BaLaThAu₃Bi₄ (space group Cc, no. 9)
functional: r2SCAN meta-GGA
ΔEf: -0.8 eV atom⁻¹

CeTiN₂ (space group Pnma, no. 62), double counting: following, bands: r2scan, kelvin: 600, wavelength: 5000
functional: r²SCAN+DMFT at 600 K with no U on the anions and no 4f levels on trivalent Ce, paramagnetic, from the conductivity under 0.5 eV
plasma energy from the DMFT conductivity integrated up to 0.5 eV: 3.07 eV